Relaxed structures from a DFT study of interstitial Mo in GaAs (F-43m)

They can include metastable forms and reference structures, such as a clean host or a free molecule. Learned potentials proposed many of the starting structures, and made any amorphous part.

A periodic cell (As108Ga108Mo), relaxed in HSE06:
217
Lattice="0 0 -17.0037 17.0042 0 0 0 -17.0043 0" pbc="T T T"
Ga 0.006 -11.324 -16.999
Ga 2.821 -8.508 -16.999
Ga 11.347 -5.662 -16.995
Ga 14.164 -2.845 -16.995
Ga 14.106 -8.565 -16.942
Ga 0.063 -5.603 -16.941
As 1.417 -15.589 -15.587
As 7.085 -15.587 -15.586
As 12.753 -15.585 -15.587
As 4.253 -12.755 -15.587
As 9.915 -12.758 -15.586
As 15.593 -12.754 -15.59
As 1.424 -9.926 -15.58
As 7.087 -9.919 -15.587
As 4.252 -7.091 -15.59
As 9.917 -7.08 -15.589
As 15.584 -7.082 -15.57
As 7.083 -4.251 -15.587
As 12.744 -4.242 -15.578
As 4.255 -1.413 -15.586
As 9.916 -1.414 -15.587
As 15.582 -1.415 -15.588
As 12.717 -9.956 -15.55
As 1.454 -4.215 -15.55
Ga 14.17 -17.002 -14.169
Ga 0.001 -14.172 -14.17
Ga 5.669 -14.171 -14.169
Ga 11.336 -14.171 -14.169
Ga 14.184 -11.351 -14.156
Ga 2.84 -11.343 -14.164
Ga 8.502 -11.337 -14.17
Ga 0.006 -8.508 -14.183
Ga 5.67 -8.503 -14.17
Ga 11.323 -8.489 -14.156
Ga 2.849 -5.682 -14.155
Ga 8.5 -5.668 -14.169
Ga 14.162 -5.66 -14.18
Ga 5.669 -2.834 -14.169
Ga 11.329 -2.827 -14.163
Ga 16.991 -2.821 -14.156
Ga 2.835 0.001 -14.17
Ga 8.502 0.001 -14.169
As 4.252 -15.587 -12.753
As 9.919 -15.587 -12.753
As 15.588 -15.587 -12.752
As 1.417 -12.755 -12.752
As 7.085 -12.754 -12.753
As 4.253 -9.919 -12.752
As 15.593 -9.916 -12.752
As 1.414 -7.091 -12.752
As 7.085 -7.086 -12.752
As 12.755 -7.079 -12.752
As 9.917 -4.251 -12.751
As 15.581 -4.253 -12.751
As 7.085 -1.417 -12.752
As 12.753 -1.415 -12.751
As 12.753 -12.758 -12.748
As 9.915 -9.92 -12.749
As 4.256 -4.251 -12.748
As 1.418 -1.413 -12.749
Ga 0 -17.002 -11.334
Ga 2.835 -14.171 -11.336
Ga 8.502 -14.171 -11.336
Ga 14.171 -14.174 -11.333
Ga 0.001 -11.337 -11.334
Ga 5.669 -11.337 -11.336
Ga 11.336 -11.337 -11.335
Ga 2.834 -8.503 -11.334
Ga 8.5 -8.503 -11.334
Ga 14.171 -8.502 -11.337
Ga 0 -5.669 -11.337
Ga 5.671 -5.669 -11.333
Ga 11.336 -5.668 -11.333
Ga 2.835 -2.834 -11.335
Ga 8.502 -2.834 -11.335
Ga 14.17 -2.834 -11.333
Ga 5.669 0 -11.336
Ga 11.336 0 -11.335
As 1.418 -15.587 -9.919
As 7.085 -15.587 -9.919
As 12.752 -15.588 -9.919
As 4.252 -12.754 -9.919
As 9.919 -12.754 -9.919
As 15.588 -12.755 -9.92
As 1.417 -9.92 -9.917
As 7.085 -9.92 -9.919
As 12.753 -9.92 -9.921
As 4.252 -7.086 -9.92
As 9.918 -7.085 -9.919
As 15.587 -7.085 -9.919
As 1.418 -4.251 -9.921
As 7.086 -4.25 -9.919
As 12.753 -4.251 -9.917
As 4.252 -1.417 -9.919
As 9.919 -1.417 -9.919
As 15.587 -1.416 -9.919
Ga 0 -14.173 -8.504
Ga 5.669 -14.171 -8.502
Ga 11.336 -14.172 -8.503
Ga 2.835 -11.337 -8.503
Ga 8.502 -11.337 -8.503
Ga 14.17 -11.338 -8.504
Ga 0 -8.502 -8.501
Ga 5.671 -8.503 -8.504
Ga 11.336 -8.503 -8.504
Ga 2.836 -5.668 -8.504
Ga 8.501 -5.669 -8.504
Ga 14.171 -5.669 -8.5
Ga 0.001 -2.834 -8.504
Ga 5.67 -2.834 -8.503
Ga 11.337 -2.835 -8.502
Ga 2.835 0.001 -8.503
Ga 8.503 -0.001 -8.502
Ga 14.171 0.001 -8.504
As 4.252 -15.587 -7.086
As 9.919 -15.588 -7.085
As 15.587 -15.587 -7.087
As 1.418 -12.758 -7.09
As 7.085 -12.754 -7.086
As 12.753 -12.756 -7.088
As 4.256 -9.92 -7.09
As 9.917 -9.919 -7.088
As 15.582 -9.918 -7.088
As 1.416 -7.08 -7.088
As 7.085 -7.085 -7.087
As 12.756 -7.092 -7.086
As 4.254 -4.251 -7.088
As 9.916 -4.251 -7.089
As 15.594 -4.254 -7.086
As 1.417 -1.414 -7.088
As 7.086 -1.417 -7.085
As 12.753 -1.414 -7.089
Ga 0.001 -17.002 -5.668
Ga 2.835 -14.172 -5.668
Ga 8.502 -14.172 -5.669
Ga 14.17 -14.173 -5.669
Ga 16.991 -11.351 -5.682
Ga 5.669 -11.337 -5.668
Ga 11.329 -11.344 -5.676
Ga 2.848 -8.489 -5.682
Ga 8.5 -8.504 -5.668
Ga 14.165 -8.511 -5.657
Ga 0.009 -5.662 -5.657
Ga 5.671 -5.668 -5.669
Ga 11.323 -5.684 -5.681
Ga 2.841 -2.827 -5.676
Ga 8.502 -2.835 -5.668
Ga 14.185 -2.821 -5.681
Ga 5.67 0 -5.669
Ga 11.337 0 -5.668
As 1.418 -15.585 -4.251
As 7.086 -15.588 -4.252
As 12.753 -15.59 -4.251
As 4.256 -12.758 -4.252
As 9.917 -12.756 -4.251
As 1.454 -9.957 -4.287
As 7.083 -9.92 -4.251
As 12.744 -9.928 -4.261
As 15.588 -7.086 -4.272
As 7.087 -4.251 -4.251
As 1.426 -4.242 -4.261
As 12.718 -4.216 -4.286
As 4.254 -1.415 -4.251
As 9.915 -1.413 -4.251
As 15.581 -12.755 -4.25
As 4.253 -7.079 -4.25
As 9.918 -7.092 -4.249
As 15.594 -1.416 -4.249
Ga 0.063 -8.565 -2.9
Ga 14.109 -5.606 -2.896
Ga 2.836 -17.002 -2.834
Ga 0 -14.169 -2.834
Ga 5.671 -14.173 -2.833
Ga 11.336 -14.173 -2.835
Ga 2.849 -11.351 -2.82
Ga 8.5 -11.338 -2.834
Ga 14.162 -11.326 -2.843
Ga 5.667 -8.502 -2.834
Ga 11.347 -8.511 -2.84
Ga 2.824 -5.66 -2.843
Ga 8.504 -5.669 -2.834
Ga 0.009 -2.845 -2.84
Ga 5.671 -2.834 -2.835
Ga 11.323 -2.821 -2.819
Ga 8.501 0.002 -2.833
Ga 14.171 -0.002 -2.834
As 4.252 -15.587 -1.417
As 9.918 -15.587 -1.417
As 15.587 -15.587 -1.417
As 1.414 -12.755 -1.412
As 7.085 -12.754 -1.417
As 12.755 -12.755 -1.423
As 4.252 -9.916 -1.412
As 9.917 -9.918 -1.422
As 15.584 -9.937 -1.421
As 1.434 -7.081 -1.421
As 7.085 -7.085 -1.417
As 12.733 -7.086 -1.417
Mo 15.584 -7.081 -1.422
As 4.253 -4.253 -1.423
As 9.918 -4.254 -1.411
As 15.588 -4.231 -1.417
As 1.416 -1.415 -1.422
As 7.085 -1.416 -1.417
As 12.756 -1.416 -1.411
Ga 5.671 -17.002 0
Ga 11.336 -17.002 0.001
Ga 2.834 -14.172 0.001
Ga 8.5 -14.173 0
Ga 14.171 -14.169 -0.001
Ga 11.323 -11.35 -0.013
Ga 5.67 -11.336 0.001
Ga 8.503 -8.502 0
Ga 5.667 -5.668 -0.001
Ga 2.848 -2.821 -0.013
Ga 8.5 -2.834 0.001
Ga 0 -0.001 0
